Formula  System  Method  Remark  Result
amorphous InGaZnO_x (In/Ga/Zn molar ratio 1/3/6)  Zn atom (bonded to 4 O at 1.95 to 2.01 Å), defect-free, quenched sample 6  LAK on r²SCAN geometries  such values missed their lab check; a learned potential made the glass  ⁶⁷Zn quadrupolar coupling constant C_Q -10.3 MHz
amorphous InGaZnO_x (In/Ga/Zn molar ratio 5/1/3)  O atom (bonded to 1 In, 1 Ga and 1 Zn; 2.81 Å from the defect) at an O vacancy holding one H (charge +1; as H on metal; the missing O was bonded to 2 In and 2 Zn; nearest metals Zn at 1.9 Å, Zn at 2.0 Å, In at 2.2 Å, In at 2.4 Å and Ga at 3.3 Å)  r2SCAN  not checked against measurements; a learned potential made the glass; without the cell's charged background, about 0.2 eV higher per unit of positive charge; with the core hole its sign may differ  initial-state O 1s core-level binding energy shift relative to the O average in the defect-free film 0.41 eV; defect-induced initial-state shift in the O 1s binding energy of the same atom -0.06 eV
polar orthorhombic (Pca21) ZrO2 with Al on 12.5% of the cation sites and compensating vacancies on 3.12% of the O sites, with the dopants clustered on neighbouring sites  stress-free, Zr28Al4O62 cell, uniform polarization reversal with the polar and spacer layers swapping roles  r²SCAN+rVV10  -  mean displacement of the anion sublattice relative to the cation sublattice 0.458 Å; effective charge of an anion over its travel -1.96 e
the reaction Hf(NH3)I2* → HfI2* + NH3* on Hf/N-terminated HfN(100)  -  r²SCAN+rVV10//rev-vdW-DF2  this method puts whole depositions too far uphill  reaction energy E_rxn, non-interacting separate adsorbates -0.13 eV
boron diffusion from below toward the Rh(100) surface  1.7 B atoms/nm², from its most stable site up to 2.15 Å deep to that on the surface  BEEF-vdW on rescaled rev-vdW-DF2 geometries  not checked against measurements  overall energy barrier without zero-point correction 0.34 eV
gaseous GaF3(C2H4)  name: (ethylene)trifluorogallium  G0W0@ωB97X-D3(BJ)//ωB97X-D3(BJ)  not checked against measurements  electron binding energy of occupied level 8, numbered downward from the highest with degenerate levels taken together 17.3 eV; electron binding energy of occupied level 9, numbered downward from the highest with degenerate levels taken together 18.2 eV; electron binding energy of occupied level 10, numbered downward from the highest with degenerate levels taken together 21.5 eV; electron binding energy of occupied level 11, numbered downward from the highest with degenerate levels taken together 27.0 eV; electron binding energy of occupied level 12, numbered downward from the highest with degenerate levels taken together 27.5 eV; electron binding energy of occupied level 13, numbered downward from the highest with degenerate levels taken together 27.8 eV
amorphous indium-gallium oxide (1:2 In:Ga)  O atom (neighbours Ga at 1.80 Å (which has 4 O), Ga at 1.85 Å (4 O), In at 2.39 Å (6 O)), defect-free, quenched sample 6  r2SCAN  not checked against measurements; a learned potential made the glass  initial-state O 1s core-level binding energy shift relative to the O average in the defect-free film 0.16 eV
amorphous In-Ga-Zn oxide (In:Ga:Zn = 3:1:1)  O atom (bonded to 2 In and 2 Ga; to 2 In and 1 Ga without the defect; 3.38 Å from the defect) at interstitial H (charge -1; as a hydroxyl; nearest metals Ga at 2.5 Å, In at 2.7 Å, Ga at 2.7 Å, In at 2.9 Å and Ga at 3.1 Å)  LAK on r²SCAN geometries  such values missed their lab check; a learned potential made the glass; it may ionize in a larger cell; metals trap two of the electrons, and in HSE06 such forms are almost never as stable as charge +1; includes a lasting rearrangement of the glass; the sign means little, as η is near 1  C_Q(¹⁷O) 3.00 MHz
bare Co(0001) slab  O atom (bonded to 2 O) of intact adsorbed O3, coverage 1.19 per nm²  r²SCAN on r²SCAN+rVV10 geometries  at best metastable, as a reacted form is lower  ground-state partial charge on O from Bader analysis 0.02 e; O Bader charge (core-hole state, incl. hole charge) -0.02 e; m_spin at the O site (ground state) 0.12 μB; local spin moment of O in the presence of the core hole -0.02 μB; screening electrons gained by the adsorbate with the core hole (Bader count, which overstates charge transfer) 0.89
SiF3-PH2 + H2O, Si-P bond cleavage in aqueous solution (cluster model of phosphorus-doped silicon)  3 further explicit waters, in pure water, associative path  r²SCAN-D4/SMD//B3LYP-D4  this method missed its lab check  Gibbs energy change from the separated reactants to the first intermediate (adduct) at 25 °C 6.9 kJ mol⁻¹; free energy of intermediate 2 (an adduct) with respect to the isolated reactants at 25 °C 5.7 kJ mol⁻¹; relative free energy of TS3 (2 H transfers, 25 °C, isolated reactants = 0) 26.9 kJ mol⁻¹; free energy of adduct intermediate IM3 with respect to the isolated reactants at 25 °C 1.8 kJ mol⁻¹; ΔG of adduct intermediate IM4 with respect to the separate reactants at 25 °C -36.1 kJ mol⁻¹; Gibbs energy of TS-5 relative to the free reactants, Si-P breaks and H transfer, at 25 °C -30.5 kJ mol⁻¹
Sr- and Ta-codoped o-HfO2 (Pca2₁), Sr at 6.25% and Ta at 12.5% of the cation sublattice  stress-free, one quasi-random Hf26Ta4Sr2O64 cell, uniform polarization reversal with the polar and spacer layers swapping roles  PBEsol  not checked against measurements  switching barrier E_b 51.6 meV per formula unit; energy of the polarization-reversed state with respect to the starting state, for a fixed dopant arrangement 4.2 meV per formula unit; half the switched polarization along c 50.9 μC cm⁻²
glassy Y2Si2O7  one triplet O2 molecule, at one cell's bottleneck, centred 1.76 Å from the nearest atom of the undisturbed glass, closest contact O to O 2.29 Å  PBE0-D3(BJ) on r²SCAN+rVV10 geometries  not checked against measurements; a learned potential made the glass; the search can miss sites where the gas takes an electron or reacts; what the saddle joins is unconfirmed; the top is approximate, as no saddle converged  overall permeation barrier along the optimal minimum-energy path (MEP) through the glass, referenced to the isolated gas species 2.14 eV; bottleneck energy of the easiest diffusion path through the glass, relative to the most stable site 1.91 eV
GaN  Li-Li pair (Li_Ga–Li_i), charge 0, spin 1/2, about Cs symmetry, nucleus: Ga with 4 N at 1.94 to 1.95 Å, 4.37 Å from the atom with the most spin, mean of 2 alike  r²SCAN on HSE06 geometries  -  nuclear quadrupole coupling constant (NQCC) of gallium-69 3.62 MHz; Voronoi spin population of the atom 0.001 electrons
the reaction H2* → 2 H* on Al/Ni-terminated NiAl(110) precovered with 14.9 H per nm²  0.94 nm² cell  harmonic transition-state theory on r²SCAN+rVV10//rev-vdW-DF2  the same calculation in rev-vdW-DF2 missed its lab check on clean surfaces' barriers; the layer rearranges into a higher form than its reference, and a lower one may exist; DFT didn't follow the whole path  log₁₀(k_−1/s⁻¹), reverse step, per site with θ = 1 for each reacting adsorbate, T = 300 °C 7.3
non-crystalline Ga2O3  O atom (bonded to 3 Ga; 3.64 Å from the defect) at an O vacancy (charge +2; the missing O was bonded to 3 Ga; nearest metals Ga at 2.1 Å, Ga at 2.1 Å, Ga at 2.2 Å, Ga at 3.1 Å and Ga at 3.1 Å)  r2SCAN  such values missed their lab check; a learned potential made the glass  C_Q(¹⁷O) 5.23 MHz; electric field gradient asymmetry parameter 0.77
an extra Ir atom in amorphous GeS2  mean over cells' lowest sites  r2SCAN  not checked against measurements; a learned potential made the glass; the guest binds to a flaw of the glass in some cells; charge or spin leaves the guest in some cells; a charge between them is left out, as it didn't stay on the guest; inside a band  charge-state transition level (3+/1+) referenced to the VBM -0.48 eV